## thermal atomic layer deposition of molybdenum on molybdenum (110) by alternating exposures to first Mo((CH₃)₃CN)2(N(CH₃)₂)2 and then Zn(C₂H₅)₂, doses: 10 Pa for 2 s then 100 Pa for 10 s, with 5 s purges
a mean-field microkinetic model on rev-vdW-DF2 (worse than guessing on published processes) results
remark: this model missed its lab check; the model has no sink for the precursor's carbon, so any that stays limits growth; no growth of Mo, with solid C favoured; that may be false, as this functional puts deposition too far uphill
net GPC (Mo, 300 °C): 0.00 atoms/nm²
net GPC (Mo, 400 °C): 0.00 atoms/nm²